Computed values

When the reaction Ni(iPr-dad)2* → Ni(iPr-dad)* + iPr-dad* on Al/Ni-terminated NiAl(110) precovered with 7.3 CH3 per nm² (1.64 nm² cell, iPr-dad: 1,4-diisopropyl-1,4-diazabutadiene) is calculated with optB88-vdW//rev-vdW-DF2 (remark: the same calculation in rev-vdW-DF2 missed its lab check on clean surfaces' barriers; the clean surface's value is doubtful), the change in transition-state energy from the clean surface, with both energies relative to the gas is 1.64 eV.
We ran HSE on an interstitial As atom in ordered In0.5Al0.5P (P-4m2, No. 115) (remark: a lower state may be missing; a charge may not be stable; a further charge may be stable; this method missed its lab check) and found that its maximum stable charge state, q_max is 3 e.
We ran rev-vdW-DF2 on SiHCl adsorbed on Rh(100) (remark: this method missed its lab check) and found that its ΔE_form with SiH4, HCl and H2 gases as the energy reference is -2.86 eV.
We ran RPBE ΔSCF on r²SCAN+rVV10 geometries on a surface Co atom (bonded to 9 Co, and to Cl and Hf of the adsorbate; 0.1 Å above the adsorbate-free surface's top heavy atom; one of 2 alike) beside intact adsorbed HfCp2Cl2 on bare Co(0001) (coverage 1.19 per nm²) (remark: its lab check passed, but had no case like this; its calibration, in a metal, may not carry over; about the mean of a spin-split line) and found that its Co 2p3/2 binding energy (referenced to the Fermi level, calibrated to one measured line) is 778.10 eV.
We ran HSE06-D3(BJ)//r²SCAN+rVV10 on the reaction SiH2Br2(g) → SiH2Br* + Br* (dissociative adsorption) at neighbouring atoms of two dimers in one row (bare Si and bare Si) on H-terminated Si(001)-(2×1) except at the reaction site (2.36 nm² cell) (remark: not checked against measurements) and found that its E_ads of the unreacted molecule (negative = bound) is -0.68 eV and its overall reaction energy, from the separated reactants to the product is -2.89 eV.
When strontium-doped ZrO2, antipolar orthorhombic phase (Pbca), 6.25% of cation sites doped, 3.12% of oxygen sites vacant as compensation (clamped to the polar phase's (111) plane at 0% biaxial strain, in its own lowest orientation, one quasi-random Zr30Sr2O62 cell) is calculated with r²SCAN+rVV10, the effective coordination number of Sr is 7.3, the average bond length lav of Sr is 2.532 Å, the effective coordination number of Zr is 6.5, the average bond length lav of Zr is 2.141 Å, the effective coordination number of O is 3.3 and the average bond length lav of O is 2.144 Å.
When In dissolved in MoSi2 (I4/mmm, No. 139) (rich limits set by the pure elements or spontaneous vacancies, ignoring other compounds) is calculated with r²SCAN (remark: this method missed its lab check; may not be converged with the cell's size; this route is in doubt), the equilibrium Ea for Si-vacancy-assisted diffusion from the ground-state site, Mo-rich is 2.35 eV and the equilibrium activation energy for diffusion by the Si vacancy mechanism, relative to its most stable site (Si-rich limit) is 3.05 eV.
We ran PBEsol on r²SCAN+rVV10 geometries on a wurtzite GaN(0001) film sandwiched between N-terminated VN(111) electrodes under short-circuit conditions (8 cation planes thick, rock-salt VN strained to fit the film, abrupt single-domain model) (remark: the same calculation in r2SCAN+rVV10 missed its lab check; an electrode reconstructed; sensitive to spin; includes any change in the interface's bonding) and found that its Φn(P away from electrode) − Φn(P toward electrode) is -0.24 eV.
When gaseous EtCOMe (name: 2-butanone) is calculated with binary-encounter-Bethe (BEB) theory on G0W0 levels//ωB97X-D3(BJ) (remark: not checked against measurements), the total electron-impact ionization cross section Q_ion(10 eV) is 0.0145 Å², the total electron-impact ionization cross section Q_ion(12 eV) is 0.199 Å², the total electron-impact ionization cross section Q_ion(15 eV) is 1.00 Å², the total electron-impact ionization cross section Q_ion(20 eV) is 3.60 Å², the total electron-impact ionization cross section Q_ion(30 eV) is 7.70 Å² and the total electron-impact ionization cross section Q_ion(50 eV) is 11.3 Å².
We ran r²SCAN+rVV10 on a free-standing (100) film of 8 cation layers cut from tetragonal (P42/nmc) Hf0.5Zr0.5O2 (indexed on a 3.6 × 3.6 × 5.2 Å cell, Hf and Zr in alternate planes, with 3 HCl taken up on each face per 37 Å² cell) (remark: not checked against measurements) and found that its surface stress along the 5.18 Å cell edge (tensile positive) is -2.04 N/m, its surface stress ⊥ 5.18 Å cell edge (+ tensile, − compressive) is 1.04 N/m and its shear surface stress abs(f12) (axis 1 along the 5.18 Å lattice vector) is 0.04 N/m.
When an In atom (bonded to 6 O; 2.74 Å from the defect) at two interstitial H from a split H2 (charge 0; as one H on metal and a hydroxyl; the metals nearest to either H are In at 1.7 Å, In at 2.7 Å, In at 2.8 Å, In at 2.9 Å and In at 3.2 Å) in amorphous-phase In2O3 is calculated with r²SCAN (remark: not checked against measurements; a learned potential made the glass; includes a lasting rearrangement of the glass; with the core hole its sign may differ), the ΔEB(In 1s, initial state) with respect to the pristine-film In average is -0.20 eV and the initial-state indium 1s core-electron binding energy minus that of the same atom without the defect is -0.09 eV.
When Mn on Al's site in wurtzite AlN (P63mc) (net spin 2 μB at charge +2 and 3 μB at charge +1) is calculated with DD-r²SCAN (remark: such values missed their lab check), the emission FWHM at 0 K for electron capture in charge state +2 is 0.66 eV.
When a Mn dopant on a Hf site in monoclinic HfO2 (charge -2, 5 unpaired electrons, no free-carrier scattering, 1e20 defects/cm³, averaged over directions) is calculated with HSE06 (partly with r²SCAN force constants) + T-matrix and Boltzmann transport (remark: the same calculation in r2SCAN missed its lab check on dopants that give free carriers; the defect's scattering is probably a little low; leaves out scattering by the defect's spin or reorientation; the host's anharmonic force constants fit less well than usual), the phonon thermal conductivity at room temperature with mean free paths limited to 20 nm by boundary scattering is 4.90 W/(m K), the phonon thermal conductivity at room temperature with mean free paths limited to 100 nm by boundary scattering is 7.43 W/(m K) and the phonon thermal conductivity at room temperature with mean free paths limited to 1000 nm by boundary scattering is 10.2 W/(m K).
When an O atom (neighbours Ga at 1.86 Å (which has 4 O), Ga at 1.90 Å (4 O), Ga at 2.03 Å (5 O); 2.52 Å from the defect) at an O vacancy (charge +2; the missing O was bonded to 1 In and 2 Ga; nearest metals Ga at 2.6 Å, In at 2.6 Å, Ga at 2.8 Å, Ga at 3.0 Å and Ga at 3.2 Å) in amorphous phase of In-Ga-Zn-O with 1:4:1 cation stoichiometry is calculated with r²SCAN (remark: such values missed their lab check; a learned potential made the glass), the electric quadrupole coupling constant C_Q of the O-17 nucleus is 5.53 MHz and the quadrupolar asymmetry parameter ηQ is 0.49.
We ran r²SCAN on the P-O pair (P_In–O_P) in InP (charge +1, C3v symmetry, local vibrational mode: the 5th highest of 7 found about its light atoms, in a phonon gap) (remark: its lab check passed, but had no case like this; further local modes may be missing) and found that its harm. freq. is 221 cm⁻¹ and its harmonic wavenumber after ¹⁶O → ¹⁸O isotopic substitution of the defect's oxygen is 211 cm⁻¹.
We ran RPBE//rev-vdW-DF2 on the reaction SiOCH(CH3)2* → CH3CH(CH3)O* + Si* on Si/Ti-terminated C54-TiSi2(131) (axes a < b < c) and found that its energy barrier for the surface reaction from the adsorbed initial state is 0.08 eV.